Computed values

Q: What does HSE12s give for monoclinic Sr2SbAsO6 (space group C2/m, monoclinic) (remark: doubtful: it includes the strain energy of another functional's geometry)?
A: The mixing energy relative to SrSbO3 and SrAsO3 in the C2/m structure is -0.346 meV atom⁻¹.